Calculated properties

BEEF-vdW run on wurtz-stannite Ag₂CdSiS₄, point defect As_Cd, 1 in 4 finished: total spin magnetic moment of the cell = 0.999 μB, highest spin magnetic moment among all atomic sites = 0.338 μB
GGA-PBEsol run on CoPtF₆ (P3̄1c, no. 163), point defect V_Pt×, 48-atom cell finished: total spin magnetic moment of the cell = 22 μB, highest spin magnetic moment among all atomic sites = 2.730 μB
GGA-PBEsol run on germanium(IV) sulfide (I4̄2d, no. 122), point defect Pd_Ge, 1 in 10 finished: total spin magnetic moment of the cell = 2 μB, highest spin magnetic moment among all atomic sites = 0.442 μB
SCAN run on chalcopyrite CuAlSe2 (I-42d), C substituting for Se, 12.5% C finished: total spin magnetic moment of the cell = 0.057 μB, highest spin magnetic moment among all atomic sites = 0.034 μB
GGA-PBEsol run on zinc metasilicate (Ibam, no. 72), point defect Ga_Si, 1 in 8 (remark: doubtful: the moment doesn't fit the electron count, so bands are partly filled on this k-mesh) finished: total spin magnetic moment of the cell = 0.807 μB, highest spin magnetic moment among all atomic sites = 0.187 μB
DFT-LDA run on PbRuTeO₆ (P312, no. 149), point defect Liᵢ×, 27-atom cell finished: total spin magnetic moment of the cell = 5.004 μB, highest spin magnetic moment among all atomic sites = 1.181 μB
r²SCAN run on Cs₂H₂SSe (P1, no. 1), point defect V_H× (next to 1 S), 36-atom cell finished: total spin magnetic moment of the cell = 1 μB
EV93 run on orthorhombic molybdenum(VI) oxide, point defect Fe_Mo, 12.5% Fe finished: total spin magnetic moment of the cell = 2 μB, highest spin magnetic moment among all atomic sites = 1.525 μB